Within HSE06 ΔSCF on r2SCAN geometries, Al on Ga's site next to Mg on Zn's site in InGaZnO4 (space group P2/m) (Ga and Zn ordered in rows, charge 0, atom: Mg with 5 O at 1.97 to 2.20 Å, part of the defect) (remark: such values missed their lab check, which had only other elements; the frozen core may make Mg's shifts 10 to 20% too large) is found to have a ΔE_B(Mg 2p) relative to Mg_Zn (q = 0) of 0.02 eV.
the reaction MoH2Cp2* → MoH2(Cp)* + (Cp)* on Mo/N-terminated β-Mo2N(001) was studied in optB88-vdW//rev-vdW-DF2 (remark: the same calculation in rev-vdW-DF2 missed its lab check; it probably has a faster way to split), where its E_a from the adsorbed reactant equals 0.04 eV and its apparent activation barrier, referenced to the gas-phase reactant equals -3.77 eV.
Within HSE06 on r2SCAN geometries, a Zn atom (bonded to 5 O; 3.36 Å from the defect) at an O vacancy holding one H (charge +1; as H on metal; the missing O was bonded to 2 In and 1 Zn; nearest metals In at 1.8 Å, Zn at 1.9 Å, In at 2.1 Å, In at 3.3 Å and Zn at 3.4 Å) in amorphous In-Ga-Zn oxide (In:Ga:Zn = 3:1:1) (remark: such values missed their lab check; a learned potential made the glass; includes a lasting rearrangement of the glass) is found to have a nuclear quadrupole coupling constant C_Q of ⁶⁷Zn of -14.1 MHz.
Within HSE06, As on the N site (AsN) in wurtzite aluminium nitride (space group P6_3mc) (global-minimum configuration found for each charge state) (remark: the spin is unsure; not checked against measurements) is found to have an algebraically smallest eigenvalue of P_ij, the elastic dipole tensor, in the +2 charge state with E_F at the valence-band edge (positive if the crystal expands) of 13.5 eV, an intermediate principal component of the defect elastic dipole in charge state +2, Fermi energy at the valence-band maximum, positive for a defect that expands the host of 20.8 eV and a largest elastic dipole eigenvalue at charge +2, Fermi energy at the valence-band maximum (positive if the lattice expands) of 27.6 eV.
free-standing 2H-MoTe2 monolayer with an adsorbed H atom was studied in HSE06 (remark: the same atoms are lower as another defect; not checked against measurements), where its formation energy of the neutral defect relative to gas-phase H2 equals 1.62 eV.
the oxidation of the Si–Ge bond in the SiGe cluster model SiF3-GeH3 by HO2⁻ in water (stepwise oxidation mechanism, 3 additional explicit waters, etchant concentration 1 mol/L) was studied in r2SCAN-D4/SMD//B3LYP-D4 (remark: this method missed its lab check), where its Gibbs energy change ΔG for forming the prereaction complex from the separated reactants at 25 °C equals 18.6 kJ/mol, its ΔG(separated reactants → intermediate adduct) at 25 °C equals -58.1 kJ/mol, its TS2 free energy at 25 °C referenced to infinitely separated reactants (Ge-O bond making, Si-Ge and O-O bond breaking, H transfer) equals -60.8 kJ/mol and its relative free energy of the product complex (PC) at 25 °C, with the sum of the isolated reactants set to zero equals -518.0 kJ/mol.
Within rev-vdW-DF2, the reaction Rh(acac)3* → Rh(acac)2* + acac* on Rh(111) precovered with 3.8 NH per nm² (1.57 nm² cell, acac: acetylacetonate) (remark: this method missed its lab check on clean surfaces' barriers; only an estimate, as no saddle converged) is found to have an E_a from the adsorbed reactant of 1.24 eV.
Within r2SCAN+rVV10, a free-standing (-101) film of 16 cation layers cut from monoclinic (P21/c) ZrO2 (bare) (remark: not checked against measurements) is found to have a mean nearest-neighbor cation–anion distance in cation layer 7 from the surface (two-face average) of 2.144 Å and a mean nearest-neighbor cation–anion distance in cation layer 8 from the surface (two-face average) of 2.144 Å.
Within r2SCAN molecular dynamics, the recoil ejection of SiF3 from the surface of (111)-oriented Si slab with one Si-H bond per top atom, to which 5.2 HF per nm² is then added (6.271 eV of recoil energy imparted along the outward normal to the entire SiF3 moiety, attached via 1 Si–Si bond with its Si lying 1.13 Å beneath the topmost atom, 1.15 nm² simulation cell, 0 K, single run) is found to have a highest force resisting detachment of SiF3 from the surface of 2.21 eV/Å, an outward z-displacement of SiF3 at the point of maximum force of 2.55 Å, a polar emission angle of SiF3(SiH2) on clearing the surface of 52 °, a surface-parallel component of the SiF3(SiH2) translational energy at escape of 0.54 eV, a ro-vibrational KE of SiF3(SiH2) upon detachment from the surface of 0.46 eV and a slab kinetic energy as SiF3(SiH2) clears the surface of 0.49 eV.
The reaction Si-O + NH3 → Si-NH2 + H-O of one molecule with one Si-O bond in porous organosilicate glass (SiCOH) with a CH3:Si ratio of 2:3 (Si27C18O45H54 model) (for one 1.64 Å Si–O bond selected for low transition-state energy, attacked Si coordinated by 3 O and 1 C, leaving O by 2 Si, Si–O–Si angle 131°) was studied in rev-vdW-DF2 on r2SCAN+rVV10 geometries (remark: the same calculation in r2SCAN+rVV10 missed its lab check on reaction energies; the glass is a bond-switching model), where its overall reaction energy from the free gas molecule and guest-free glass to the product (negative if downhill) equals 0.35 eV.
(N, H) co-doped anatase TiO2 (1 N_O + 1 H_i in 16 f.u.) (most stable configuration found, fully relaxed, Pm symmetry, ideal anatase axes, a ≤ b) was studied in PBEsol (remark: not checked against measurements), where its unit-cell dimension a equals 3.768 Å, its unit cell parameter b equals 3.778 Å, its length of lattice vector c equals 9.565 Å, its volume per formula unit equals 34.04 Å^3 and its maximum absolute deviation of the lattice angles α, β, γ from 90° equals 0.3 °.
Within RPBE, TiN (space group Fm-3m) (under a constant hydrostatic pressure of 8 GPa, in tension along [100], other stresses relaxed, stress and strain counted from the hydrostatic state) (remark: not checked against measurements; in r2SCAN an instability sets in before the peak) is found to have an ideal strength in tension (first peak of the true stress vs. strain curve) of 34.6 GPa and a critical engineering strain ε_c at peak tensile stress of 15 %.
Within HSE06-D3(BJ)//r2SCAN+rVV10, the reaction O-[C3H9Si]* + MoOF4 → O-MoOF3* + [C3H9Si]F at a full inhibitor layer of (dimethylamino)trimethylsilane (bound by SiMe3(NMe2) + H* → SiC3H9* + C2H7N; 2.7 per nm²) on amorphous Al2O3 with 7.2 OH/nm² (surface cell area 1.11 nm²) (remark: not checked against measurements; an unconfirmed saddle; one patch of a glass that a learned potential made; the slab has a lower form) is found to have a transition-state energy relative to the separated reactants of 0.35 eV and an activation barrier relative to the adsorbed state of 1.07 eV.
Within ωB97X-D3(BJ), gaseous WCpH (name: (cyclopentadienyl)hydridotungsten) is found to have a charge on the W atom from Hirshfeld population analysis (HPA) of 0.31 e, a Hirshfeld charge on the Cp ligand of -0.13 e, a Hirshfeld atomic charge of the terminal H on the W centre of -0.18 e, a Hirshfeld spin density on W of 1.74, a cyclopentadienyl ligand spin population from Hirshfeld analysis of 0.25 and a Hirshfeld spin density on the terminal H of the central W atom of 0.01.
The reaction 1/2 H2(g) → H(surface) on initially bare wurtzite ZnO(10-10), after adsorbing 11.9 H per nm² (1.34 nm² cell) was studied in r2SCAN+rVV10 (remark: not checked against measurements), where its integral reaction energy at this coverage, averaged from zero coverage equals -0.28 eV and its incremental reaction energy, averaged from 8.9 per nm² up to this coverage equals -0.18 eV.
Within LDA, an antiparallel bilayer of PtSe2 on SnS2 in AbC BaC stacking (sites lettered from the bottom, anions in capitals, strained to a common lattice) (remark: not checked against measurements; rough, as the gap is nearly or fully closed) is found to have a relative energy ΔE (reference: AbC AcB stacking) of 15.26 meV per unit cell, a distance from the top atomic plane of the lower layer to the bottom atomic plane of the upper layer of 2.756 Å, a Δφ (electrostatic potential in vacuum, above minus below) of -159.0 mV, a wavenumber of the rigid-layer shear mode of 19.7 cm^-1 and a layer-breathing phonon frequency with the layers treated as rigid of 28.6 cm^-1.
Within r2SCAN+rVV10//rev-vdW-DF2, the (111) surface of hafnium monosilicide (space group Pnma) (outer planes as cut: Hf/Si/Hf/Hf at depths of 0.0/0.1/0.4/0.7 Å, axes: 6.9 × 3.8 × 5.2 Å) (remark: not checked against measurements) is found to have a γ_surf (at mid-range chemical potentials) of 2.52 J m-2.
Within rev-vdW-DF2//r2SCAN+rVV10, the reaction O-H* + GaMe3 → O-GaMe2* + CH4 (first ligand exchange) on hydroxylated monoclinic HfO2(001), with 7.6 bridging OH per nm² (1.06 nm² cell) (remark: r2SCAN+rVV10 missed its lab check on barriers) is found to have an activation energy E_a measured from the adsorbed state of 0.53 eV, a transition-state energy relative to the separated reactants of -0.40 eV, a transition-state energy relative to the adsorbed products of 0.89 eV and an overall ΔE‡ including the desorption step (greatest rise from any state to any that follows it) of 0.53 eV.
Within HISS, O vacancy close to the GaN(0001)/Al2O3 interface (interface 1 between GaN (Ga face, (0001)) and amorphous Al2O3, 0.8 Å into the Al2O3) (remark: one site in one model; a metastable level in HSE06; a lower structure may be missing; the same calculation in HSE06 missed its lab check) is found to have a thermodynamic charge transition level ε(+2/+1) referenced to the GaN valence band maximum of 2.66 eV.
a shorted PbTiO3 FeCAP (P4mm phase, (001) orientation) with MoO2-terminated SrMoO3(001) on both sides (film: 17 cation layers, termination: PbO, electrodes: SrMoO3 (cubic perovskite) strained to the film, model: abrupt single-domain) was studied in RPBE on r2SCAN+rVV10 geometries (remark: not checked against measurements; sensitive to the k-mesh; carriers spilled into the film in r2SCAN+rVV10, so barriers and fields reflect a pinned band edge, not the interface), where its internal electric field along the film normal (positive along the polarization) equals -2.7 MV/cm.
5-layer WS2 with AbA BcB AbA BaB AcA stacking (registry given bottom first, anions in caps) was studied in r2SCAN+rVV10 (remark: not checked against measurements), where its conduction band edge E_c at 0.53 of the Γ–K distance from the zone center, relative to the vacuum level on the upper side equals -4.115 eV, its share of the CBM partial charge density in layer 1 from the bottom equals 6 %, its share of the CBM partial charge density in layer 2 from the bottom equals 15 %, its share of the CBM partial charge density in layer 3 from the bottom equals 38 %, its share of the CBM partial charge density in layer 4 from the bottom equals 33 % and its share of the CBM partial charge density in layer 5 from the bottom equals 8 %.
Within HSE06 on r2SCAN geometries, an O atom (bonded to 3 Ga; 3.48 Å from the defect) at an O vacancy holding two H (charge 0; as two H on metals; the missing O was bonded to 3 Ga; nearest metals Ga at 1.8 Å, Ga at 1.8 Å, Ga at 2.5 Å, Ga at 3.1 Å and Ga at 3.5 Å) in amorphous Ga2O3 (remark: such values missed their lab check; a learned potential made the glass) is found to have a ¹⁷O NMR quadrupolar coupling parameter C_Q of 6.20 MHz.
Within r2SCAN on r2SCAN+rVV10 geometries, an In atom (bonded to 3 C, and to O of the surface) of intact adsorbed InMe3 on (101)-oriented α-cristobalite SiO2 with a single-silanol surface concentration of 4.9 × 10¹⁴ cm⁻² (adsorbed at a surface density of 0.61 × 10¹⁴ per cm²) is found to have a ground-state Bader charge of In of 1.26 e, a Bader charge on In in the core-hole state, including the charge of the hole of 1.63 e and a gain in QTAIM electron population of the adsorbate due to the core hole (exaggerates the charge transfer) of 0.09.
gaseous SiMe(NHMe) (name: methyl(methylamido)silicon) was studied in ωB97M-V//ωB97X-D3(BJ), where its cation relaxation energy (E_relaxed − E_neutral geometry) equals -0.46 eV.